DFT results

When Al(CH3CH(CH2)CH3)(acac)_ads → Al(CH3CH(CH2)CH3)_ads + acac_ads on an IrAl(110) slab with a mixed Al/Ir surface layer (acac: acetylacetonate) is calculated with r2SCAN+rVV10//rev-vdW-DF2 (remark: the same calculation in rev-vdW-DF2 missed its lab check; the saddle has no imaginary mode on a rigid slab; the surface itself rearranges), the barrier height from the adsorbed reactant to the transition state is 1.58 eV. When the band of the Si-Si stretch of SiH2 bonded to Si (one mode per cell) at the reacting site after the step Si2H6(g) → Si2H5* + H* (at the two atoms of one dimer (bare Si and bare Si)) on (2×1) reconstruction of clean Si(001) (cell area 2.4 nm²) is calculated with PBEsol (remark: not checked against measurements; the product may have lower forms), the infrared band strength per cell for out-of-plane polarisation is 0.8 km/mol.